According to r²SCAN+rVV10 shifted to the HSE06 gap, rhombohedral ordered GeTe0.5Se0.5 [R3m, rhombohedral] has a long-wavelength index of refraction of 3.99, an electronic part of the relative permittivity (εel) of 15.9, a 589 nm refractive index of 4.59, an optical birefringence (λ → ∞) of 0.125, a birefringence Δn at 589 nm of 0.877 and an absorption threshold for vertical transitions at α = 1 μm⁻¹ of 1.43 eV.

At the r2SCAN meta-GGA level, monoclinic Ag5Au2Zn5 [C2/m, monoclinic] shows a lightness in the CIE L*a*b* color space of 89, a CIELAB a* of 5, a CIE 1976 b* coordinate of 12 and a metric chroma C*ab of 13.

At the HSE06 hybrid DFT level, orthorhombic Ni6S5 [Cmc21, orthorhombic] shows a calculated band gap of 0.60 eV.

According to r2SCAN meta-GGA, orthorhombic Nb3V2Rh [Cmmm, orthorhombic] has an interband part of Im ε(ω) at a photon energy of 0.5 eV of 124, an interband part of Im ε(ω) at a photon energy of 0.75 eV of 91, an interband part of Im ε(ω) at a photon energy of 1 eV of 62, an interband part of Im ε(ω) at a photon energy of 1.25 eV of 50, an interband part of Im ε(ω) at a photon energy of 1.5 eV of 39 and an interband part of Im ε(ω) at a photon energy of 2 eV of 27.

According to r2SCAN meta-GGA, tetragonal CaZn11 [I41/amd, tetragonal] has a lightness in the CIE L*a*b* color space of 89, a CIELAB a* of -2, a CIE 1976 b* coordinate of 0.00 and a metric chroma C*ab of 2.

At the r2SCAN meta-GGA level, Y2MgIrO6 [R3] shows a shortest Ir–O distance of 2.02 angstrom, a shortest Mg–O distance of 2.02 angstrom and a shortest Y–O distance of 2.23 angstrom.

According to r2SCAN meta-GGA, triclinic Zn2Ga2Al3 [P-1, triclinic] has a shortest Zn–Zn distance of 2.60 angstrom, a shortest Ga–Ga distance of 2.67 angstrom, a shortest Ga–Al distance of 2.68 angstrom and a shortest Zn–Al distance of 2.68 angstrom.

According to r2SCAN meta-GGA, BaCa2 [Immm] has a ΔEf of 0.03 eV atom⁻¹.

According to r2SCAN meta-GGA, orthorhombic La3Ru2Ga7 [Cmmm, orthorhombic] has an ωp of 2.29 eV, an rms Fermi velocity ⟨v_F²⟩^(1/2) of 2.85 ×10⁵ m/s, a figure of merit ρ0λ of 31.0 ×10⁻¹⁶ Ω m², a lowest free-carrier plasma energy of 2.15 eV, a max. plasma freq. of 2.55 eV and a resistivity–mean free path product along the best axis of 26.6 ×10⁻¹⁶ Ω m².

At the r2SCAN meta-GGA level, tetragonal V5MoAl2 [P-4m2, tetragonal] (remark: metallic, and in good metals electrons carry most of the heat) shows a K/G of 2.92, a longitudinal elastic wave velocity (vl) of 6.57 km s⁻¹, a speed of sound (transverse waves) of 3.19 km s⁻¹, an average sound velocity of 3.58 km s⁻¹, a Debye temp. of 443 K and a κL,min of 1.2 W/(m·K).

At the r2SCAN meta-GGA level, monoclinic Na2InCrS4 [P2/m, monoclinic] shows a ΔE to next VB (same spin) of 0.02 eV.

According to r²SCAN+rVV10, monoclinic Rb2CdPuS4 [P2/m, monoclinic] has a site-resolved magnetic moment (Pu) of 4.05 μ_B.

At the r²SCAN+rVV10 level, MgHg2Te3 [Cc] shows an electron m* at 14° relative to [101] of 0.077 mₑ, an electron m* at 14° relative to [10−1] of 0.079 mₑ and an electron effective mass along the b axis of 0.081 mₑ.

According to r²SCAN+U, Ca8Fe5W3O24 [P-1] has an atomic volume of 11.5 Å3/atom.

At the r²SCAN+rVV10 level, triclinic C4H3Br3N2 [P-1, triclinic] shows an average QTAIM atomic volume of C of 8.4 Å3, an average QTAIM atomic volume of H of 6.4 Å3, an average QTAIM atomic volume of N of 13.3 Å3 and an average QTAIM atomic volume of Br of 34.5 Å3.

According to r2SCAN meta-GGA, tetragonal SrPt2GaSi [P4/nmm, tetragonal] has an absolute value of eQV_zz/h at the gallium nucleus of 15.7 MHz, a highest pure quadrupole resonance frequency of gallium of 7.87 MHz, an electric field gradient Vzz at Si of -2.74 ×10²¹ V/m² and an EFG asymmetry parameter η at the Si site of 0.00.

At the r2SCAN meta-GGA level, rhombohedral Hf8C4N [R-3m, rhombohedral] shows a spectral reflectance R(λ) at 450 nm of 38 %, a spectral reflectance R(λ) at 550 nm of 48 %, a spectral reflectance R(λ) at 633 nm of 46 % and a spectral reflectance R(λ) at 650 nm of 46 %.

At the r2SCAN meta-GGA level, monoclinic Sr2CdIrO6 [P21/c, monoclinic] shows a Weiss temperature of -101 K.

According to r2SCAN meta-GGA, monoclinic Sc2Pd3Ge2 [C2/m, monoclinic] has a ΔEf of -0.83 eV atom⁻¹.

According to r2SCAN meta-GGA, aragonite-type AmBO3 has an occupation n_2p per O atom of 4.8 and a DOS-weighted average of E − E_VBM over occupied O 2p states of -4.23 eV.

At the r2SCAN meta-GGA level, orthorhombic Nb3SiC [Cmcm, orthorhombic] shows an interband part of Im ε(ω) at a photon energy of 0.5 eV of 59, an interband part of Im ε(ω) at a photon energy of 0.75 eV of 48, an interband part of Im ε(ω) at a photon energy of 1 eV of 44, an interband part of Im ε(ω) at a photon energy of 1.25 eV of 35, an interband part of Im ε(ω) at a photon energy of 1.5 eV of 29 and an interband part of Im ε(ω) at a photon energy of 2 eV of 23.

At the HSE06 hybrid DFT level, orthorhombic PbO (plumbous oxide) [Pmn21, orthorhombic] shows a calculated band gap of 2.58 eV. When PbO (phase not stated) is measured, the band gap is 2.8 eV.

According to r2SCAN meta-GGA, orthorhombic ZrTa3Ni2 [Fmm2, orthorhombic] has a stiffness matrix element C44 of 56.0 GPa, a stiffness matrix element C55 of 62.3 GPa and a stiffness matrix element C66 of 67.9 GPa.

According to r2SCAN meta-GGA, cubic Ta3Zn3N [Fd-3m, cubic] has an average partial charge on tantalum by Bader partitioning of 0.99 e, an average partial charge on zinc by Bader partitioning of -0.35 e and an average partial charge on nitrogen by Bader partitioning of -1.91 e.

According to r2SCAN meta-GGA, triclinic Cu8Au2Ga [P-1, triclinic] has a ρλ product along the least favorable axis of 9.98 ×10⁻¹⁶ Ω m².

At the r²SCAN+rVV10 level, monoclinic BaSr2LaSe4 [P2/m, monoclinic] shows a normalized first moment of the occupied Se 4p projected density of states about EF of -3.97 eV.

According to r²SCAN+rVV10, tetragonal Ba4TaP4 [P42/nmc, tetragonal] has an occupation n_5p per Ba atom of 6.0, a normalized first moment of the occupied Ba 5p projected density of states about EF of -14.21 eV, an occupation n_5d per Ta atom of 4.0, an occupation n_3p per P atom of 4.5 and a normalized first moment of the occupied P 3p projected density of states about EF of -2.75 eV.

At the r²SCAN+rVV10 shifted to the HSE06 gap level, rhombohedral Rb3Tm3ThTe8 [R-3m, rhombohedral] (remark: 4f levels left out) shows a calculated onset energy in excess of the band gap Eg of 0.68 eV, an absorption threshold for vertical transitions at α = 10 μm⁻¹ of 2.78 eV, a linear absorption coefficient (direct transitions, 589 nm) of 0.14 per μm and a photovoltaic efficiency limit of a 0.5 μm film from direct optical transitions of 11.4 %.

At the r²SCAN+U level, hexagonal Co3SnO8 [P63mc, hexagonal] shows a magnetic moment per atom of 0.25 μB per atom.

At the r2SCAN meta-GGA level, tetragonal MnPt6Sn [P4/mmm, tetragonal] shows a shear elastic modulus of 70.6 GPa, a Young's modulus of 191 GPa, a Poisson's ratio (μ) of 0.36, a theoretical density of 17.8 g cm⁻³, a bulk modulus of 221 GPa and an A^U of 0.32.

According to r2SCAN meta-GGA, rhombohedral CuIrS2 [R-3m, rhombohedral] has a shear elastic modulus of 33.3 GPa, a Young's modulus of 91.8 GPa, a Poisson's ratio (μ) of 0.38, a theoretical density of 7.22 g cm⁻³, a bulk modulus of 118 GPa and an A^U of 4.1.

According to r2SCAN meta-GGA, orthorhombic PdAu2Zn6 [Immm, orthorhombic] has an average QTAIM atomic volume of Pd of 18.8 Å3, an average QTAIM atomic volume of Au of 22.2 Å3 and an average QTAIM atomic volume of Zn of 13.8 Å3.